Computed values

r2SCAN+rVV10//rev-vdW-DF2 predicts that the reaction Ru(Me-amd)2* + O* → Ru(Me-amd)* + CH3NC(CH3)(O)NCH3* on Ru(10-15) (Me-amd: N,N'-dimethylacetamidinate) (remark: the same calculation in rev-vdW-DF2 missed its lab check; the saddle is only one stage's, and another may be higher; the barrier may be too low, as DFT didn't follow the whole path; the barrier may be far too high, as the path may not begin at the reactant's lowest pose; DFT didn't follow the whole path) has an activation barrier from the separately adsorbed reactants of 1.99 eV.

RPBE//rev-vdW-DF2 gives the surface step HCOOH* + F* → HCOO* + HF* on the (111) face of rhodium (remark: a lower minimum lies just before the saddle; the top lies below the separated reactants or products) an activation barrier from the separately adsorbed reactants of -0.22 eV.

r2SCAN+rVV10//rev-vdW-DF2 gives the reaction Mo((CH3)3CN)2(N(CH3)2)2* + H* → Mo((CH3)3CN)2(N(CH3)2)* + HN(CH3)2* on Mo(111) (remark: the same calculation in rev-vdW-DF2 missed its lab check; only an estimate, as no saddle converged; the top lies below the separated reactants or products) an activation barrier from the separately adsorbed reactants of -0.07 eV.

RPBE//rev-vdW-DF2 gives the surface step CH₂CHCHCHO* + O* → CH₂CHCHCO* + OH* on the (211) face of iridium (remark: a much lower path may exist) an activation barrier from the separately adsorbed reactants of 2.57 eV.

RPBE//rev-vdW-DF2 predicts that the reaction NH* + O* → OH* + N* on N-terminated ε-TaN(10-11) (remark: a much lower path may exist) has an activation barrier from the separately adsorbed reactants of 2.14 eV.

r2SCAN+rVV10//rev-vdW-DF2 predicts that the surface reaction MoOCl₄* + Si* → MoOCl₃* + SiCl* on the Si-terminated (112) surface of tetragonal MoSi₂ (remark: the same calculation in rev-vdW-DF2 missed its lab check; the surface itself rearranges) has an activation barrier from the separately adsorbed reactants of 0.71 eV.

RPBE//rev-vdW-DF2 gives the surface reaction Al(CH₃CH(CH₂)CH₃)2(ads) + TiCl₄(ads) → Al(CH₃CH(CH₂)CH₃)2Cl(ads) + TiCl₃(ads) on Al-terminated Al₃Ti(110) (remark: further bonds break past the saddle) an activation barrier from the separately adsorbed reactants of 0.83 eV.

RPBE//rev-vdW-DF2 predicts that the reaction SiF* + H* → HF* + Si* on Si/Ti-terminated C54-TiSi2(131) (axes a < b < c) (remark: only an estimate, as no saddle converged) has an activation barrier from the separately adsorbed reactants of 0.81 eV.